Task: estimate the SG4 result for TeO₃ (tellurium trioxide) (Pnna, orthorhombic).
Answer: relative total energy (R3̄c phase taken as zero) 8.31 meV atom⁻¹